With r2SCAN+SOC, we obtain for the (100) surface of UBC (Cmcm) (5.4 Å film) a vacuum work function of 3.54 eV.
Calculations on the (101) surface of TiCuSn4 (P4/mcc) (8.4 Å film) with optPBE-vdW yield a vacuum work function of 4.30 eV.
Calculations on Fr2NbBr6(1 1 0) (Fm-3m, cubic) (3.8 Å film) with HISS yield a vacuum work function of 4.62 eV.
Calculations on YbPb(1 1 0) (P4/mmm, tetragonal) (10.0 Å film) with HSE06 yield a vacuum work function of 3.06 eV.
With HSE06, we obtain for W3B2(1 0 1) (P4/mbm, tetragonal) (9.7 Å film) a vacuum work function of 4.24 eV.
With PBEsol, we obtain for Hf5C4N(0 0 1) (I4/m, tetragonal) (4.6 Å film) a vacuum work function of 2.95 eV.
Calculations on Sr6ZnBi2(10-10) (P-62m, hexagonal) (15.3 Å film) with LDA yield a vacuum work function of 1.50 eV.
Calculations on Sc6ZnBi2(10-10) (P-62m, hexagonal) (20.2 Å film) with BEEF-vdW yield a vacuum work function of 3.56 eV.
With HSE06, we obtain for the (110) surface of LaCu2SnSb (P4/nmm) (4.4 Å film) (remark: doubtful: the cells may differ in a second way, such as a distortion that only some of them made, so their differences needn't come from the stated change) a vacuum work function of 4.08 eV.
With r2SCAN, we obtain for the (11-20) surface of Ba2PtCu (R3m) (4.4 Å film) a vacuum work function of 2.52 eV.
With HSE06, we obtain for IrAg2Zn8(0 0 1) (Immm, orthorhombic) (11.3 Å film) a vacuum work function of 3.99 eV.
With PBEsol, we obtain for the (001) surface of NbPtSi (Pnma) (11.0 Å film) a vacuum work function of 4.51 eV.
Calculations on ZrCuGe(0 0 1) (Pnma, orthorhombic) (3.7 Å film) with PBEsol yield a vacuum work function of 3.56 eV.
Calculations on a slab model of the (10-10) surface of Mo2GaC (about 8 Å thick) with r2SCAN yield a vacuum work function of 4.29 eV.
With BEEF-vdW, we obtain for NbVMo3(0 0 1) (Cmcm, orthorhombic) (8.8 Å film) a vacuum work function of 4.62 eV.
Calculations on a slab model of the (110) surface of MgZr2Pt (about 12 Å thick, with In for the outermost Mg) with r2SCAN yield a vacuum work function of 3.99 eV.
With r2SCAN+SOC, we obtain for the (10-11) surface of Sc4HfAl2 (R-3m) (4.1 Å film) a vacuum work function of 3.41 eV.
Calculations on Ru2PtNiAl4(1 1 0) (P4/mmm, tetragonal) (4.3 Å film) with vdW-DF3-opt1 yield a vacuum work function of 5.04 eV.
Calculations on SrAgAl2Si(0 1 0) (Imm2, orthorhombic) (6.6 Å film) with v2-sregTM yield a vacuum work function of 3.73 eV.
With r2SCAN, we obtain for the (11-20) surface of NiCu3Al6 (P3m1) (6.1 Å film) a vacuum work function of 4.67 eV.
Calculations on a (0001) film of Hf2Se (about 12 Å thick) with HSE06 yield a vacuum work function of 4.11 eV.
Calculations on CaRh2GeP(1 0 0) (I4mm, tetragonal) (10.1 Å film) with MS0 yield a vacuum work function of 3.98 eV.
Calculations on a slab model of the (110) surface of V2Ga (about 11 Å thick, with Al for the outermost Ga) with PBEsol yield a vacuum work function of 4.77 eV.
With r2SCAN, we obtain for Au5Ag6Zn(0 0 1) (Immm, orthorhombic) (6.0 Å film) a vacuum work function of 4.59 eV.